Computed values

## FeCo, (110) film, about 8 Å thick, with Ni for the outermost Co
PBE results
electron work function: 4.68 eV